With r²SCAN, we obtain for a (110) slab of MgAl₂S₄ in No. 82 (remark: perhaps lowered by a distortion) a surface energy γ of 0.76 J m⁻².

With PBEsol, we obtain for TiNb₆Al in No. 166 a modulus of rigidity of 48 GPa and a Young's modulus E of 131 GPa.

Calculations on K2(NO3)(N3) in P-421m with r²SCAN+rVV10 yield a density of 2.26 g/cm³, an energy relative to the most stable decomposition products of 80 meV/atom and a cohesive energy of 4.00 eV atom⁻¹.

Calculations on BaTi₂O₅ in No. 5 with r²SCAN yield a B0 of 132 GPa.

Calculations on Cu₄Mn₁₃Al₁₁Te₃₂ in No. 81 with r²SCAN+rVV10 yield a B0 of 40 GPa.

With r²SCAN+U, we obtain for TiW₂O₆ in No. 136 a B0 of 255 GPa.

With BSE on r²SCAN, we obtain for MoNOF₇ in No. 1 a nitrogen K-edge XANES linear dichroic signal of 25.84 Mb and a redshift of the first nitrogen K-edge peak from the conduction band onset by the Bethe-Salpeter equation of 8.1 eV.

Calculations on a (100) slab of Sc₃SnN in No. 221 with PBEsol yield a surface energy γ of 1.31 J m⁻².

With r²SCAN, with independent particles, we obtain for AlTiN₂ in No. 166 a film extinction coefficient at 248 nm of 0.62 and a film refractive index at 248 nm of 2.78.

With a fit to the RPA's screening (on r²SCAN's bands), we obtain for SiC in No. 164 a range-separation parameter μ of 1.42 Å⁻¹.

Calculations on Sc₂₀Zr₇N₂₆ in No. 160 (wavelength: 555, thickness: 200) with PBEsol, for the best-conducting or the mean polarisation yield an energy ħω_pl of the lowest plasma resonance (highest-conductivity or mean polarisation) of 1.85 eV.

Calculations on Li3Lu4Mg3Ni4Bi7 in R3 with r²SCAN yield a magnetization M of 0.00 μB per atom.

With r²SCAN, we obtain for ZnInAlO4 in Cmcm a modulus of rigidity of 70 GPa and a Young's modulus E of 185 GPa.

With r²SCAN's bands fitted to HSE06's (with spin-orbit coupling), we obtain for InGaTe₅ in No. 82 (temperature: 600, bands: hse06, carriers: electrons, doping: 19) an electronic band gap used (HSE06 hybrid functional, spin-orbit effects included) of 1.55 eV.

With r²SCAN, we obtain for a (102) slab of ordered In₀.₅Ga₀.₅N in No. 122 a valence band maximum below the vacuum level of 5.55 eV.

Calculations on Tl₂PbIn₂S₅ in No. 8 with r²SCAN yield a formation energy per atom of -0.66 eV atom⁻¹.

Calculations on SnTa₂O₆ in No. 75 with r²SCAN yield a theoretical energy band gap of 2.52 eV.

In experiments on MgSe (Fm-3m), the refractive index is 2.44 (rock salt, at 589 nm). Calculations on rock-salt MgSe with an independent-particle absorption spectrum (r²SCAN, shifted to G0W0's gap) yield a theoretical optical absorption edge minus bandgap of 0.83 eV, a double refraction for 589 nm light of 0.000 and a refractive index at 589 nm of 2.41.

Calculations on Y₂Si₇O₂ in No. 166 (temperature: 300) with HSE06 yield a BTE-predicted c-direction phonon thermal conductivity κph at room temperature in HSE06 of 6.85 W m-1 K-1.

Calculations on Cs3(P2O2F10)(PF6) in P-1 with r²SCAN+rVV10 yield a B0 of 21 GPa.

Calculations on BaSrTi2O6 in P4/mmm with r²SCAN yield a density of 5.61 g/cm³, an energy relative to the most stable decomposition products of 5 meV/atom and a cohesive energy of 6.45 eV atom⁻¹.

Calculations on Te₄S in No. 5 with AMSET without the carriers' screening of phonons (r²SCAN's bands fitted to HSE06's, with spin-orbit coupling) yield a relative contribution of polar optical phonons to electron scattering in the pure crystal at room temperature of 71 %, an AMSET n-type PF_best/PF_worst at room temperature and the optimal doping for the best axis of 1.1, a peak n-type thermoelectric power factor S²σ at room temperature along the most favorable axis, from AMSET of 15.4 μW/(cm K²), an electron conductivity σn at room temperature (10¹⁹ electrons/cm³, AMSET) of 241 S/cm and an electron mobility at n = 10¹⁹ cm⁻³ and 300 K (AMSET) of 150 cm²/Vs.

With r²SCAN+U+rVV10, we obtain for the (10-2) surface of MnV5Cl12 in C2/m a surface energy γ of 0.48 J m⁻².

With HSE06, we obtain for CaGeO₃ garnet a theoretical energy band gap of 4.58 eV.

With strained cells' levels (r²SCAN, without spin-orbit coupling), we obtain for wurtzite BeTe in No. 186 (temperature: 300, bands: hse06, carriers: holes, doping: 19) a valence-band deformation potential of 2.5 eV.

Calculations on Cs₂AgSbSe₄ in No. 70 with HSE06 yield a theoretical direct gap Eg^dir of 1.86 eV and a bandgap calculated with spin–orbit coupling (SOC) of 1.83 eV.

Calculations on YB₂C in No. 55 with r²SCAN yield a B0 of 185 GPa.

With r²SCAN, we obtain for a (102) slab of TaW in No. 129 a work function φ of 4.84 eV.

With r²SCAN, we obtain for LuSc₂Pt₃ in No. 65 a magnetization M of 0.00 μB per atom.

With PBEsol+U, we obtain for CrNbO₄ in No. 113 an ε∞ of 6.81, a lowest zone-center optical phonon frequency of 119 1/cm, a frequency of the highest optical mode at the Γ point (LO–TO splitting included) of 819 1/cm, a wavenumber of the lowest infrared-active vibration of 119 1/cm and a zero-frequency birefringence of 2.79.

With r²SCAN, we obtain for ZrSn2O6 in Pbcn a volume per atom of 12.1 Å³/atom.

Calculations on ordered Ta₀.₅Nb₀.₅C in No. 123 with r²SCAN, from the Fermi surface yield a mean free-carrier plasma frequency ωpl of 7.89 eV.